crystal  symmetry  case  method  result
CrMo₂NbN₄  P3m1  tantalum on the niobium site (TaNb), 1-in-4 replacement  r2SCAN+SOC  density of states within about 0.4 eV of the Fermi energy 0.501 states/eV per atom
Al₂Ti  C2/m  lead on the titanium site (PbTi), 1-in-18 replacement  r²SCAN  density of states within about 0.4 eV of the Fermi energy 0.466 states/eV per atom
Sc₂CS  P6₃/mmc  arsenic on the sulfur site (AsS), 1-in-8 replacement  GGA-PBEsol  density of states within about 0.4 eV of the Fermi energy 0.168 states/eV per atom
AlGa₂NAs₂  Cm  neutral aluminum-site vacancy (VAl), periodic cell with 36 atoms  r2SCAN+D4  density of states within about 0.4 eV of the Fermi energy 0.199 states/eV per atom
Mo₃Zr₃N₄  R32  neutral nitrogen self-interstitial (Nᵢ), periodic cell with 40 atoms  r²SCAN  density of states within about 0.4 eV of the Fermi energy 0.454 states/eV per atom
CaY2Cu6  P6/mmm  neutral Y vacancy, 27-atom cell  r²SCAN  density of states within about 0.4 eV of the Fermi energy 0.516 states/eV per atom
Ba2PdCuAl6  R-3m  Ca substituting for Ba, 1 in 8  r2SCAN+D3(BJ)-ATM  density of states within about 0.4 eV of the Fermi energy 0.267 states/eV per atom
Au₃Ni  C2/m  zinc on the nickel site (ZnNi), 1-in-8 replacement  r²SCAN  density of states within about 0.4 eV of the Fermi energy 0.590 states/eV per atom
SnCo₂Mn  Fm-3m  gallium on the cobalt site (GaCo), Ga doping level: 12.5%  r²SCAN  density of states within about 0.4 eV of the Fermi energy 0.375 states/eV per atom; spin polarisation of the electronic states near the Fermi level 7.13 %; net μ_spin per cell 22.37 μB; highest spin moment of any atom 3.603 μB
Ni₂HfSi₂  P4/nmm  -  GGA-PBEsol  density of states within about 0.4 eV of the Fermi energy 0.454 states/eV per atom
VPd14Ga  P4/mmm  neutral Pd vacancy (site 2 of 5), 32-atom cell  GGA-PBEsol  density of states within about 0.4 eV of the Fermi energy 1.177 states/eV per atom; spin polarisation of the electronic states near the Fermi level 8.27 %; highest spin moment of any atom 0.792 μB
Sn₂Au₄Sr₃Ba  C2  -  SCAN+rVV10  density of states within about 0.4 eV of the Fermi energy 0.330 states/eV per atom
NiK₂Cs₂O₄  Cm  -  GGA-PBEsol  density of states within about 0.4 eV of the Fermi energy 0.629 states/eV per atom; spin polarisation of the electronic states near the Fermi level -82.91 %; highest spin moment of any atom 0.846 μB; energy of mixing ΔE_mix (reference states: Cs₄NiO₄ and K₄NiO₄, both in space group C2/m) 20.61 meV atom⁻¹
PdLa₂As₂  P6₃/mmc  -  r²SCAN  density of states within about 0.4 eV of the Fermi energy 0.215 states/eV per atom
Mo₃TaS₇Se  P3m1  arsenic on the selenium site (AsSe), 1-in-4 replacement  HSE06+D3(BJ)  density of states within about 0.4 eV of the Fermi energy 0.246 states/eV per atom
Sn4S6SeTe  P3m1  neutral S vacancy (site 5 of 6), 36-atom cell  mBEEF  density of states within about 0.4 eV of the Fermi energy 0.150 states/eV per atom